Simulation summary

HSE06 (relaxed in HSE06) run on O-vacancy defect in amorphous InGaZnO4, EF at CBM, ½O2 as reference state, 168-atom structure no. 5 (remark: a learned potential made the glass; not checked against measurements; corrected for the glass's own relaxation) finished: formation energy at the most stable site (charge +2) = 2.44 eV
PBE0-D3(BJ) on r²SCAN+rVV10 geometries run on porous OSG low-k dielectric (SiCOH) with Si:CH3 = 3:2 (represented by Si27C18O45H54), reaction Si-O + HF → Si-F + H-O of one molecule with one Si-O bond, scission of a representative 1.63 Å bond, with 3 O and 1 C around the attacked silicon and 2 Si subtending 133° at the leaving oxygen (remark: the glass is a bond-switching model) finished: theoretical gap of the cell at Γ (before the molecule comes) = 7.82 eV, theoretical gap of the cell at Γ (with the molecule beside it, before it reacts) = 7.84 eV, theoretical gap of the cell at Γ (at the transition state) = 7.80 eV, theoretical gap of the cell at Γ (in the product) = 7.82 eV